When the initial uptake of WF6 after the inhibitor bis(dimethylamino)dimethylsilane (100 Pa; a full layer wherever it stays) on bare TiN(100) versus amorphous SiO2 with 4.1 OH per nm² (precursor at 10 Pa) is calculated with transition-state theory on rev-vdW-DF2//r²SCAN+rVV10 (no better than guessing on published processes) (remark: this method missed its lab check on sticking probabilities; first steps on ideal surfaces, not a film's selectivity; one patch of a glass that a learned potential made; the slab has a lower form; this approach missed its lab check on selectivity), the lg of the uptake rate on TiN(100) relative to that on SiO2, at 250 °C is 15.4.